{"formula": "intermetallic TiAgCu4", "sg": "F-43m", "xc": "HSE06", "remark": "without LO-TO splitting", "ω_max(Γ) [cm⁻¹]": 341}
{"formula": "LaRh2B2C", "sg": "I4/mmm", "case": "on the lattice of LaRh2B2N", "xc": "r2SCAN", "remark": "without LO-TO splitting", "ω_max(Γ) [cm⁻¹]": 1308}
{"formula": "Cl2FRb", "sg": "P4/mmm", "xc": "PET-MAD-S 1.6 (machine-learned potential)", "remark": "without LO-TO splitting", "ω_max(Γ) [cm⁻¹]": 470}
{"formula": "GaAl3Sb3As", "sg": "Pmm2", "case": "+1.5% biaxial strain in the (100) plane", "xc": "PBE0-1/3", "remark": "without LO-TO splitting", "ω_max(Γ) [cm⁻¹]": 350}
{"formula": "Ga3I3SeTe2Zn3", "sg": "P31m", "case": "lattice fixed to that of Hg3Ga3Te2SeI3", "xc": "r²SCAN+D3(BJ)", "remark": "without LO-TO splitting", "ω_max(Γ) [cm⁻¹]": 280}
{"formula": "intermetallic WMoSn", "sg": "I4/mmm", "case": "under biaxial strain of -1% in the (001) plane", "xc": "r2SCAN", "remark": "without LO-TO splitting", "ω_max(Γ) [cm⁻¹]": 256}
{"formula": "Ag2In3", "sg": "P-3m1", "xc": "HSEsol", "remark": "without LO-TO splitting", "ω_max(Γ) [cm⁻¹]": 144}
{"formula": "nickel tin nitride (Ni3SnN)", "sg": "Pm-3m", "case": "(111) plane strained biaxially by +3%, remaining dimensions unchanged", "xc": "MACE-MPA-0 (machine-learned potential)", "remark": "without LO-TO splitting", "ω_max(Γ) [cm⁻¹]": 338}
{"formula": "magnesium vanadium oxide (Mg2V2O7)", "sg": "C2/m", "case": "under biaxial strain of -0.5% in the (100) plane", "xc": "r2SCAN", "remark": "without LO-TO splitting", "ω_max(Γ) [cm⁻¹]": 937}
{"formula": "Bi2GeMg", "sg": "I-42d", "xc": "r2SCAN", "remark": "without LO-TO splitting", "ω_max(Γ) [cm⁻¹]": 233}
{"formula": "hexagonal Si2Y", "case": "[0001] axis strained by +1.6%, remaining dimensions unchanged", "xc": "r2SCAN", "remark": "without LO-TO splitting", "ω_max(Γ) [cm⁻¹]": 403}
{"formula": "barium nitride (BaN2)", "sg": "C2/c", "xc": "r2SCAN", "remark": "without LO-TO splitting", "ω_max(Γ) [cm⁻¹]": 1610}
{"formula": "barium strontium magnesium telluride (BaSr2MgTe4)", "sg": "P2/m", "xc": "r2SCAN", "remark": "without LO-TO splitting", "ω_max(Γ) [cm⁻¹]": 170}
{"formula": "ordered In0.4Al0.6P", "sg": "I-4m2", "case": "P = 3 GPa", "xc": "PET-OMat-S (machine-learned potential)", "remark": "without LO-TO splitting", "ω_max(Γ) [cm⁻¹]": 454}
{"formula": "N2SeZr2", "sg": "P63/mmc", "case": "P = 8 GPa", "xc": "r2SCAN", "remark": "without LO-TO splitting", "ω_max(Γ) [cm⁻¹]": 664}
{"formula": "Al2As2GaP", "sg": "I-4m2", "case": "uniaxial strain ∥ [001]: -1%", "xc": "PBEsol", "remark": "without LO-TO splitting", "ω_max(Γ) [cm⁻¹]": 413}